DFT results

crystal & symmetry & functional & largest clamped film e31f [C/m²] & largest harvesting figure [GPa] \\
\hline
Ag2SiSe3 & Cmc2_1 & r²SCAN+rVV10 and r²SCAN & 0.21 & 0.5 \\
RbGa3(SeO3)2F6 & P6_3mc & r²SCAN & 0.14 & 0.26 \\
TlV3O6(SeO3)2 & P6_3 & r²SCAN & 0.11 & 0.11 \\
K6InTe4Cl & P6_3mc & r²SCAN+rVV10 and r²SCAN & 0.25 & 0.78 \\
Ag2HgGeSeS3 & Cm & r²SCAN & 0.58 & 2.6 \\